orthorhombic MgGeN2 in Pna21 by r2SCAN meta-GGA -> largest principal effective mass of holes 3.56 m0, energy separation between the highest and second-highest valence bands at the VBM k-point 0.09 eV, closest approach in energy of the next band to the lowest conduction band in the vicinity of the CBM 2.28 eV, minimum splitting between the top two valence bands near the VBM 0.01 eV
CaMnZnP2 in P2/m by r2SCAN meta-GGA -> largest principal effective mass of holes 2.63 m0, energy separation between the highest and second-highest valence bands at the VBM k-point 0.11 eV, closest approach in energy of the next band to the lowest conduction band in the vicinity of the CBM 0.00 eV, minimum splitting between the top two valence bands near the VBM 0.03 eV
Tl5S2I in I4/mcm by r2SCAN+rVV10 -> largest principal effective mass of holes 0.47 m0, energy separation between the highest and second-highest valence bands at the VBM k-point 0.93 eV, closest approach in energy of the next band to the lowest conduction band in the vicinity of the CBM 0.08 eV, minimum splitting between the top two valence bands near the VBM 0.03 eV, max(⟨me*⟩, ⟨mh*⟩) 0.43 m0
chalcopyrite CuGaS2 by r2SCAN meta-GGA -> largest principal effective mass of holes 1.05 m0, energy separation between the highest and second-highest valence bands at the VBM k-point 0.13 eV, closest approach in energy of the next band to the lowest conduction band in the vicinity of the CBM 1.03 eV, minimum splitting between the top two valence bands near the VBM 0.06 eV, max(⟨me*⟩, ⟨mh*⟩) 0.91 m0 [experimental value: hole mass 0.69 m_e (chalcopyrite)]
LuMgAlC2 in P3m1 by r2SCAN meta-GGA -> largest principal effective mass of holes 1.18 m0, hole density-of-states effective mass 1.08 m0, energy separation between the highest and second-highest valence bands at the VBM k-point 0.11 eV, minimum splitting between the top two valence bands near the VBM 0.02 eV, limited electron density-of-states effective mass 1.57 m0
K2Pb2O3 in I213 by r2SCAN meta-GGA -> largest principal effective mass of holes 0.34 m0, energy separation between the highest and second-highest valence bands at the VBM k-point 1.57 eV, closest approach in energy of the next band to the lowest conduction band in the vicinity of the CBM 0.00 eV, minimum splitting between the top two valence bands near the VBM 1.42 eV, energy of the lowest opposite-spin conduction state above the conduction band minimum 0.00 eV, splitting between the spin-up and spin-down valence band maxima 0.00 eV
Ag3RhNb2S6 in R-3m by r2SCAN meta-GGA (remark: or more) -> largest principal effective mass of holes 50 m0
LiSrInN2 in P2/m by r2SCAN meta-GGA -> largest principal effective mass of holes 6.11 m0, hole density-of-states effective mass 1.21 m0, energy separation between the highest and second-highest valence bands at the VBM k-point 0.15 eV, minimum splitting between the top two valence bands near the VBM 0.07 eV